{"formula": "(11-20)-oriented AlGaInN3 surface", "sg": "P3m1, No. 156", "case": "9.8 Å thick film", "xc": "HSE06@PBE", "theoretical direct gap E_g,dir [eV]": 2.069}
{"formula": "YSc3AlN5", "sg": "Cm", "xc": "PBE0", "theoretical largest spacing between adjacent energy levels near the Fermi level [eV]": 1.952, "theoretical energy separation between the highest filled and lowest empty states [eV]": 1.952}
{"formula": "ullmannite-type PdSbS", "xc": "PBE", "formation energy [eV atom⁻¹]": -0.39}
{"formula": "MoSiC2", "sg": "P3m1, No. 156", "case": "vanadium incorporated on the molybdenum sublattice (site 2 of 2), 1-in-8 replacement", "xc": "PBE", "N(E) within ~0.4 eV of E_F [states/eV per atom]": 0.382}
{"formula": "CuZrSi2", "sg": "P4/nmm, No. 129", "xc": "WC", "N(E) within ~0.2 eV of E_F [states/eV per atom]": 0.400}
{"formula": "LaYO3 (lanthanum yttriate)", "sg": "P3m1, No. 156", "case": "(11-20) slab, 5.7 Å thick film", "xc": "PBEsol", "E_vac − E_CBM [eV]": 1.36}
{"formula": "Ni3SO6", "sg": "R3", "xc": "PBE", "cell length a [angstrom]": 4.919, "unit-cell edge length c [angstrom]": 13.65}
{"formula": "Si2CGe", "sg": "R3m, No. 160", "case": "neutral silicon antisite on the carbon site, 28-atom simulation cell", "xc": "PBE", "N(E) within ~0.4 eV of E_F [states/eV per atom]": 0.256}
{"formula": "LaC2 (lanthanum carbide)", "case": "(001)-cut slab, thickness ≈ 13 Å", "xc": "PBEsol+D3", "work function [eV]": 4.08}
{"formula": "(100)-oriented RuMoGe2 surface", "sg": "P21, No. 4", "case": "9.8 Å thick film", "xc": "r2SCAN", "work function [eV]": 4.60}
{"formula": "Sn3SiO8", "sg": "P2/m", "xc": "PBE", "density ρ [g/cc]": 6.227, "mean nearest-neighbour (NN) spacing [angstrom]": 1.957, "cell length a [angstrom]": 4.653, "cell parameter along the b axis [angstrom]": 3.123, "unit-cell edge length c [angstrom]": 9.401, "angle between the a and c axes of the conventional cell [degrees]": 91.13}
{"formula": "(001)-oriented ordered Ge0.5Si0.5O2 surface", "sg": "P2/c, No. 13", "case": "4.7 Å thick film", "xc": "r2SCAN", "ionization potential [eV]": 8.18}
{"formula": "Ga3InSb3As", "sg": "Amm2, No. 38", "case": "neutral antimony vacancy (next to 2 Ga and 2 In), 32-atom cell, μ_i = μ_i(pure element)", "xc": "MACE-MPA-0 (machine-learned potential)", "formation enthalpy [eV]": 1.30}
{"formula": "(010)-oriented Cu2MoTi surface", "sg": "Pmn21, No. 31", "case": "9.6 Å thick film", "xc": "LDA", "remark": "doubtful: it includes the strain energy of another functional's geometry", "surface energy [J/m2]": 1.64}
{"formula": "(110)-oriented B2 AuLu surface", "case": "10.0 Å thick film", "xc": "PBE", "N(E) within ~0.2 eV of E_F [states/eV per atom]": 0.706}
{"formula": "(001)-oriented B1 lanthanum monophosphide surface", "case": "12.0 Å thick film", "xc": "PBEsol", "theoretical bandgap [eV]": 0.00}
{"formula": "Mn2As", "sg": "P4/nmm", "case": "(100) surface, 8.9 Å film", "xc": "PET-OMat-S (machine-learned potential)", "surface energy [J/m2]": 1.28}
{"formula": "Bi2Ge2O7", "sg": "Fd-3m, No. 227", "xc": "PBE", "density ρ [g/cc]": 8.231, "mean nearest-neighbour (NN) spacing [angstrom]": 2.037, "cell length a [angstrom]": 10.29, "mean interatomic distance between germanium and its 6 nearest neighbouring atoms [angstrom]": 1.965}
{"formula": "Ga2InAlAs4", "sg": "Pm, No. 6", "xc": "r2SCAN", "formation energy [eV atom⁻¹]": -0.46}
{"formula": "HgCaF4", "sg": "Cmmm, No. 65", "xc": "PBEsol", "cell length a [angstrom]": 7.296, "cell parameter along the b axis [angstrom]": 7.396, "unit-cell edge length c [angstrom]": 3.620, "density ρ [g/cc]": 5.385, "mean nearest-neighbour (NN) spacing [angstrom]": 2.258, "shortest interatomic distance [angstrom]": 2.243}
{"formula": "Hf2ZrCN2", "sg": "Imm2", "case": "(010) surface, 6.8 Å film", "xc": "PBEsol", "mean nearest-neighbour (NN) spacing [angstrom]": 2.207, "slab thickness d between the centres of the outermost atoms [angstrom]": 4.665, "shortest interatomic distance [angstrom]": 2.144}
{"formula": "PtSn2", "case": "(111) film, about 11 Å thick", "xc": "PBEsol", "N(E) within ~0.2 eV of E_F [states/eV per atom]": 0.410}
{"formula": "Ge2SiC3", "sg": "Cm", "case": "(010) surface, 6.4 Å film", "xc": "LDA", "ionization potential [eV]": 4.78}
{"formula": "In3PSb2", "sg": "Imm2", "case": "(010) surface, 20.1 Å film", "xc": "HSEsol", "E_vac − E_CBM [eV]": 4.19}